| Formula | Symmetry | System | Method | Remark | Formation energy [eV] |
|---|---|---|---|---|---|
| BiSb5Te9 | P1, #1 | neutral Te monovacancy (V(Te)) (site 4 of 9), 30 atoms per supercell, pure elements as reference | r2SCAN+D3(BJ) | - | 1.55 |
| WMo3N4 | P-3m1, #164 | neutral C in an interstitial position (C(i)), 32 atoms per supercell, pure elements as reference | PBEsol | - | 4.51 |
| PbSnSTe | R3m | neutral Te vacancy, 28-atom cell, from the pure elements | PBE+rVV10L | doubtful | 1.58 |
| MoSi4C5 | P3m1, #156 | neutral Mo monovacancy (V(Mo)), 40 atoms per supercell, pure elements as reference | LDA | doubtful: it includes the strain energy of another functional's geometry | 3.32 |
| TaNbAl6 | P4/mmm, #123 | neutral Nb on the Ta site (Nb(Ta)), 32 atoms per supercell, pure elements as reference | optB88-vdW | doubtful: it includes the strain energy of another functional's geometry | -0.43 |
| InGa2AlP4 | Amm2, #38 | neutral Al on the In site (Al(In)), 32 atoms per supercell, pure elements as reference | PBEsol | - | -0.92 |
| Hf2TiC3 | P-3m1, #164 | neutral C monovacancy (V(C)) (next to 6 Hf), 24 atoms per supercell, pure elements as reference | PBE | doubtful: it includes the strain energy of another functional's geometry | 1.39 |
| SnSi3O8 | C2/m | neutral Si vacancy (site 2 of 2), 48-atom cell, from the pure elements | r2SCAN+D3(BJ) | - | 14.94 |
| half-Heusler titanium cobalt antimonide | - | neutral Ti on the Sb site (Ti(Sb)), 24 atoms per supercell, pure elements as reference | r2SCAN | - | 2.85 |
| TaNb3N4 | P-6m2, #187 | neutral Nb monovacancy (V(Nb)) (site 2 of 2), 32 atoms per supercell, pure elements as reference | PBE | doubtful: it includes the strain energy of another functional's geometry | 2.23 |
| Co2Al | P-3m1, #164 | neutral Al monovacancy (V(Al)), 36-atom supercell, Al-rich conditions | LDA | doubtful: it includes the strain energy of another functional's geometry | 3.60 |
| MgGaAlO4 | Imma, #74 | neutral Al on the Mg site (Al(Mg)), 28 atoms per supercell, pure elements as reference | PBEsol | - | 1.89 |
| hexagonal mercuric oxide | P3121, #152 | neutral Hg monovacancy (V(Hg)), 24-atom supercell, O-rich conditions | r2SCAN+D3(BJ) | - | 2.54 |
| MgZnO2 | Pmc21 | neutral O vacancy (site 2 of 2), 32-atom cell, from the pure elements | r2SCAN | - | 5.14 |
| Ir3Te4Se4 | P-1, #2 | neutral Te on the Ir site (Te(Ir)) (site 1 of 3), 33 atoms per supercell, pure elements as reference | rev-vdW-DF2 | doubtful: it includes the strain energy of another functional's geometry | 2.31 |
| Ba2NbTiO6 | P4/mmm, #123 | neutral O monovacancy (V(O)) (next to 1 Nb and 1 Ti), 30 atoms per supercell, pure elements as reference | MACE-MPA-0 (machine-learned potential) | - | 5.88 |
| ThSiO4 | I41/amd | neutral Th vacancy, 36-atom cell, from the pure elements | r2SCAN+D4 | - | 20.39 |
| W2SSe3 | P3m1, #156 | neutral S interstitial (S(i)), 24 atoms per supercell, pure elements as reference | optB88-vdW | doubtful: it includes the strain energy of another functional's geometry | 3.55 |
| tetragonal tungsten trioxide | P4/nmm, #129 | neutral O monovacancy (V(O)) (next to 2 W), 32-atom supercell, W-rich conditions | r2SCAN | - | 0.97 |
| Ga5AlP6 | Pm, #6 | neutral Ga interstitial (Ga(i)), 24 atoms per supercell, pure elements as reference | PBE | doubtful: it includes the strain energy of another functional's geometry | 4.06 |
| TaNbRu6 | P4/mmm, #123 | neutral Ru on the Ta site (Ru(Ta)), 32 atoms per supercell, pure elements as reference | LDA | - | 1.18 |
| Ru3Rh | P-6m2, #187 | neutral Rh monovacancy (V(Rh)), 36-atom supercell, Ru-rich conditions | r2SCAN | - | 2.38 |
| Ti3AlC | Pm-3m, #221 | neutral C monovacancy (V(C)), 40 atoms per supercell, pure elements as reference | SevenNet-l3i5 (machine-learned potential) | - | 1.90 |
| SnSi5C6 | P3m1, #156 | neutral C monovacancy (V(C)) (site 2 of 6), 48 atoms per supercell, pure elements as reference | r2SCAN | - | 4.64 |